DFT results

A neutral Sn vacancy in TiMoSn (space group I4/mmm) (30-atom cell, from the pure elements) was studied in BLYP (remark: doubtful: it includes the strain energy of another functional's geometry), where its defect formation enthalpy ΔHf equals 0.51 eV.
A neutral N vacancy in Mg4In2N (space group I41/amd) (28-atom cell, from the pure elements) was studied in PBEsol, where its defect formation enthalpy ΔHf equals 2.12 eV.
A neutral Sb vacancy (site 3 of 3) in InGa5As3Sb3 (space group Pmm2) (24-atom cell, from the pure elements) was studied in MS0 (remark: doubtful: it includes the strain energy of another functional's geometry), where its defect formation enthalpy ΔHf equals 2.74 eV.
A neutral Ge vacancy (site 2 of 2) in trigonal GST-427 (pure-element reservoirs, 52-atom supercell) was studied in HSE06 (remark: doubtful: it includes the strain energy of another functional's geometry), where its defect formation enthalpy ΔHf equals 0.34 eV.
Within r2SCAN, a neutral Be antisite on the Zn site (site 1 of 2) in MgBeZn₂Te₄ (space group P3m1) (pure-element reservoirs, 32-atom supercell) is found to have a defect formation enthalpy ΔHf of 0.33 eV.
A neutral Ta-on-Mo antisite (next to 8 Mo) in TaMo3 (space group P4/mmm) (32-atom cell, Ta-rich) was studied in HSE06 (remark: doubtful: it includes the strain energy of another functional's geometry), where its defect formation enthalpy ΔHf equals -0.64 eV.
A neutral Te vacancy (site 1 of 3) in Sr₆SeTe₅ (space group C2/m) (pure-element reservoirs, 36-atom supercell) was studied in SevenNet-l3i5 (machine-learned potential), where its defect formation enthalpy ΔHf equals 2.47 eV.
Within HSE06, a neutral Ir antisite on the Ti site in TiIrO₄ (space group Pmn2₁) (pure-element reservoirs, 48-atom supercell) (remark: doubtful: it includes the strain energy of another functional's geometry) is found to have a defect formation enthalpy ΔHf of 7.20 eV.
Within r2SCAN, a neutral Si vacancy (site 1 of 8) in SiGe (space group R3m) (48-atom supercell, Si-rich conditions) (remark: doubtful) is found to have a defect formation enthalpy ΔHf of 2.76 eV.
A neutral Ti antisite on the Al site in Ti₅Ru₄Al (space group P4/mmm) (pure-element reservoirs, 40-atom supercell) was studied in r2SCAN+D3(BJ) (remark: doubtful: it includes the strain energy of another functional's geometry), where its defect formation enthalpy ΔHf equals 0.06 eV.
Within HSE06, a neutral S vacancy (site 2 of 4) in Cd7HgS4Se4 (space group P1) (32-atom cell, from the pure elements) (remark: doubtful: it includes the strain energy of another functional's geometry) is found to have a defect formation enthalpy ΔHf of 2.27 eV.
Within PBEsol, a neutral Ag vacancy (next to 2 S) in Ag₂TeS (space group Cmc2₁) (pure-element reservoirs, 32-atom supercell) is found to have a defect formation enthalpy ΔHf of 0.05 eV.